[r2SCAN+SOC] AuAg4In (C2/m), (100) surface, 8.7 Å film (remark: doubtful: the k-mesh, or the interpolation on it, may be too coarse): electron work function = 4.24 eV
[HISS] NbS2 (niobium(IV) sulfide) (#160), atomically thin sheet, 1L: electron work function = 5.51 eV
[HSE12s] YCo2AlC (#63), (100) surface plane, 5.7 Å thick: electron work function = 4.18 eV
[HISS+SOC] Mg4PdBi, (001) film, about 10 Å thick (on the ordered crystal's own axes) (remark: doubtful: this k-mesh is coarse for a metal): electron work function = 3.70 eV
[r²SCAN] ScHfAg (Pnma), (100) surface, 9.5 Å film: electron work function = 3.45 eV
[HSE06] KAgInCl6 (C2), (100) surface, 6.9 Å film: electron work function = 7.17 eV
[LDA] ScPdGa, (001) film, about 8 Å thick: electron work function = 4.57 eV
[r2SCAN+SOC] La2Pd2SiAs (#187), (11-20) surface plane, 10.7 Å thick: electron work function = 3.69 eV
[HSE06] Ti2TaFe (P4/mmm), (110) surface, 8.4 Å film: electron work function = 4.36 eV
[r2SCAN+rVV10] Ta2MoCrN4 (#187), (11-20) surface plane, 7.1 Å thick: electron work function = 4.21 eV
[revTPSS] PbS (lead sulphide) (#194), (11-20) surface plane, 6.1 Å thick: electron work function = 4.26 eV [expt.: PbS (Fm-3m): work function = 4.8 eV]
[WC] PoSe3 (Im-3m), (001) surface, 14.7 Å film: electron work function = 5.06 eV
[HSEsol] CaCu2As2 (P4/nmm), (100) surface, 4.1 Å film: electron work function = 4.37 eV
[BEEF-vdW] Ta6Ru7 (#166), (10-11) surface plane, 13.1 Å thick: electron work function = 4.35 eV
[SG4] AgCu8 (#148), (10-11) surface plane, 11.3 Å thick: electron work function = 4.23 eV
[r²SCAN] HfMo2N3 (P6322), (10-10) surface, 8.7 Å film (remark: doubtful: the differences between the cells may be largely numerical noise or rounding): electron work function = 3.37 eV
[r²SCAN] Hf3Nb2C3N2, (110) film, about 9 Å thick (on the ordered crystal's own axes), with B for the outermost C (remark: doubtful): electron work function = 3.80 eV
[HSE06] ZnAl (#123), (110) surface plane, 7.9 Å thick: electron work function = 4.54 eV
[r²SCAN] BaSr3Pd (#36), (110) surface plane, 22.2 Å thick: electron work function = 2.25 eV
[vdW-DF] Sm-type metallic lithium, (0001) surface plane, 5.0 Å thick: electron work function = 2.88 eV [expt.: Li (Im-3m): work function = 2.91 eV]
[LDA] CaLa2Ni2 (#65), (100) surface plane, 4.1 Å thick: electron work function = 2.44 eV
[r2SCAN+D3(BJ)] Hf2Pt2InSb (#122), (110) surface plane, 6.7 Å thick: electron work function = 4.36 eV
[HSEsol] Hf2CrN3 (#71), (001) surface plane, 13.8 Å thick: electron work function = 3.81 eV
[HSE03] AgAuPdSn (#156), (11-20) surface plane, 9.2 Å thick: electron work function = 4.43 eV